Calculated properties

Calculations on a neutral Si-on-Ge antisite in VW2GeSi5 (I4mm) (36-atom cell, from the pure elements) with r2SCAN+SOC (remark: doubtful: it includes the strain energy of another functional's geometry) yield a formation energy of -0.56 eV.
Calculations on a neutral Sr vacancy defect (10-fold site) in Sr3Cr2O8 (C2) (26-atom supercell, referenced to the pure elements) with PBEsol yield a formation energy of 4.36 eV.
Calculations on CdHg4Se4Te(100) (I-4m2) (8.8 Å thick film) with r2SCAN+D4 yield an ionization energy of 5.41 eV.
With PBEsol, we obtain for RhNi(100) (I41/amd) (7.2 Å thick film) a surface energy of 2.75 J/m².
Calculations on Si substituting for As (site 4 of 4) in Ga7PAs4Sb2 (Imm2) (1 in 8) with HSE06 yield a theoretical widest gap near the Fermi level of 0.869 eV and a theoretical gap between filled and empty levels of 0.000 eV.
With vdW-DF-cx, we obtain for a neutral S vacancy defect (site 1 of 2) in Zr2InS4 (P2/m) (28-atom simulation cell) a density of states within about 0.4 eV of the Fermi level of 0.403 states/eV per atom.
With rSCAN, we obtain for Cl substituting for Te in 2H-WTe2 (P63/mmc) (1 in 16) a theoretical widest gap near the Fermi level of 0.271 eV and a theoretical gap between filled and empty levels of 0.000 eV. Experiment gives WTe2 (1T', 6-layer polytype) a band gap of 0.06 eV (quantum spin Hall monolayer on bilayer graphene/6H-SiC, scanning tunneling spectroscopy).
Calculations on a Mg atom occupying a Pd lattice site in VPd3 (Pm-3m) (1/24 substitution) with r2SCAN yield a density of states within about 0.4 eV of the Fermi level of 0.772 states/eV per atom, a spin polarisation near the Fermi level of 61.13 % and a largest spin moment on one atom of 1.923 μB.
With r2SCAN, we obtain for a neutral O vacancy defect in Cr2TiO4 (C2/c) (28-atom simulation cell) a theoretical widest gap near the Fermi level of 0.962 eV and a theoretical gap between filled and empty levels of 0.962 eV.
With r2SCAN, we obtain for an Au atom occupying a Cu lattice site (3-fold site) in Ba3Cu4Sb4 (P-1) (1/12 substitution) a substitution energy of -0.61 eV.
With LDA, we obtain for MgCu3Ga2 (P63/mmc) a density of states within about 0.4 eV of the Fermi level of 0.278 states/eV per atom.
With PBEsol, we obtain for a neutral Sn vacancy defect (6-fold site) in Ru3Sn2S2 (R-3m) (28-atom simulation cell) a density of states within about 0.4 eV of the Fermi level of 1.062 states/eV per atom.
With optB86b-vdW, we obtain for Al3B5N5P3 (P1) a theoretical widest gap near the Fermi level of 0.782 eV and a theoretical gap between filled and empty levels of 0.782 eV.
With DD-r2SCANH, we obtain for scheelite-type BaWO4 (I41/a) a theoretical widest gap near the Fermi level of 7.884 eV and a theoretical gap between filled and empty levels of 7.884 eV.
Calculations on neutral Sc on the Pt site (5-fold site) in Sc2Pt3CuSi4 (P-4m2) (40-atom supercell, referenced to the pure elements) with LDA (remark: doubtful: it includes the strain energy of another functional's geometry) yield a formation energy of 2.59 eV.
Calculations on FrCrSe2 (R3m) with revTPSS yield a magnetic moment of 0.75 μB per atom.
Calculations on trigonal potassium hexahydridosilicate(11-20) (7.9 Å thick film) with LDA yield an ionization energy of 3.72 eV.
With PET-OMat-S (machine-learned potential), we obtain for Zr4TiC4N (Imm2) a volume of 12.4 Å³ per atom.
With r2SCAN, we obtain for an Ir atom occupying a Si lattice site in 2H-silicon carbide (P63mc) (Ir doping level: 2.78%) (remark: doubtful) a net spin moment of the cell of 1 μB and a largest spin moment on one atom of 0.285 μB.
With LDA, we obtain for Zn8AgSe9 (R3m) (pair in the far arrangement) (remark: doubtful: it includes the strain energy of another functional's geometry) an interaction energy of the pair (negative for attraction) of -0.104 eV.
With PBEsol, we obtain for In2Al2AsSb3(010) (P1) (11.0 Å thick film) an ionization energy of 4.75 eV.
With HSE06, we obtain for ScCo6Ge6(10-11) (P6/mmm) (7.5 Å thick film) a theoretical band gap of 0.00 eV.
With PBEsol, we obtain for a Zn atom occupying a Mn lattice site in TiMnRuSn (F-43m) (1/8 substitution) a density of states within about 0.4 eV of the Fermi level of 0.724 states/eV per atom, a spin polarisation near the Fermi level of -39.00 %, a net spin moment of the cell of 4.955 μB and a largest spin moment on one atom of 2.864 μB.
With optB88-vdW, we obtain for Ba2Pd6AlSb(11-20) (R-3m) (13.7 Å thick film) (remark: doubtful: the cells may differ in a second way, such as a distortion that only some of them made, so their differences needn't come from the stated change) a density of states within about 0.2 eV of the Fermi level of 0.479 states/eV per atom.
With PBEsol, we obtain for YbMn2Ge2(100) (I4/mmm) (3.9 Å thick film) a magnetic moment of 1.25 μB per atom.
With PBEsol, we obtain for W2Ru5Ir (I4/mmm) a density of states within about 0.4 eV of the Fermi level of 0.765 states/eV per atom.
With SG4, we obtain for AgAu3In8 (P422) a volume of 21.6 Å³ per atom.
With HISS+SOC, we obtain for the (010) surface of Hg3ZnS4 (Cm) (10.1 Å film) an electron affinity of 4.45 eV.
Calculations on a Si atom occupying an As lattice site in Ga3Al3As2Sb4 (Pmm2) (1/8 substitution) with PBEsol (remark: doubtful) yield a substitution energy of 1.14 eV.
Calculations on an Ag atom occupying a Mo lattice site in TiNbMo2 (P4/mmm) (1/16 substitution) with AM05 (remark: doubtful: it includes the strain energy of another functional's geometry) yield a substitution energy of 0.39 eV.
With rVV10, we obtain for a freestanding sheet of VPtS2Se2 (C2/m) (layer count 1) a magnetic moment of 0.18 μB per atom.
Calculations on Hf2ZrTiN4(11-20) (P3m1) (6.2 Å thick film) with PBEsol yield a surface energy of 2.75 J/m².